DFT results

La₆As₂PSb₃ [C2/m, monoclinic] was studied in LDA, where its density of states within about 0.4 eV of the Fermi energy equals 0.223 states/eV per atom.
Mn₃AuN [P4̄m2, tetragonal] was studied in r2SCAN, where its density of states within about 0.4 eV of the Fermi energy equals 0.414 states/eV per atom, its ω_max(Γ) of the simulation cell equals 598.4 cm^-1 and its largest atomic spin magnetic moment equals 3.578 Bohr magnetons.
Within PBEsol, ZrMoSi [Pnma, orthorhombic] is found to have a density of states within about 0.4 eV of the Fermi energy of 0.472 states/eV per atom, an arithmetic mean of the Voigt and Reuss shear moduli of 106.0 GPa, a Hill-averaged Young's modulus of 268.4 GPa, a Poisson's ratio νH in the Hill approximation of 0.266, a longitudinal sound velocity vl (polycrystalline) of 6.794 km s⁻¹ and an aggregate shear-wave velocity VS of 3.834 km s⁻¹.
Within rVV10, HfV₃S₃Se₅ [P3m1, trigonal] (fixed HfSn₃S₃Se₅ cell) is found to have a density of states within about 0.4 eV of the Fermi energy of 0.835 states/eV per atom, a spin polarization near the Fermi level of 78.14 % and a largest atomic spin magnetic moment of 1.413 Bohr magnetons.